1T-PtS2 (P-3m1), N on S's site
functional: r²SCAN+rVV10 with HSE06 band edges
zero phonon line (hole capture at charge -1): 0.81 eV
relaxation energy (hole capture at charge -1): 0.22 eV
mean phonon energy (hole capture at charge -1): 47 meV
lower bound on the Huang Rhys factor (hole capture at charge -1): 4.8
classical barrier to nonradiative capture (hole capture at charge -1): 0.39 eV
emission peak if radiative (hole capture at charge -1): 0.59 eV